DFT results

Li8GeO6 in #185, +1% uniaxial strain along [1-100], other dimensions held
functional: rigid-ion Morse (force field)
total energy per atom referenced to zero strain: 0.455 meV per atom
uniaxial normal stress (compression negative): 1.478 GPa

Ca2MnFeSi2 in #115, +4.5% shear strain between [001] and [100]
functional: SevenNet-0 (machine-learned potential)
total energy per atom referenced to zero strain: 3.785 meV per atom
shear stress τ: 1.370 GPa

Ag2PdO2 in #71, +3.6% biaxial strain in the (001) plane
functional: r2SCAN meta-GGA
total energy per atom referenced to zero strain: 18.91 meV per atom
average in-plane stress (tensile positive): 6.111 GPa

Rb4VS4 in #215, -1% biaxial strain in the (110) plane
functional: MACE-MPA-0 (machine-learned potential)
total energy per atom referenced to zero strain: 0.331 meV per atom
average in-plane stress (tensile positive): -0.173 GPa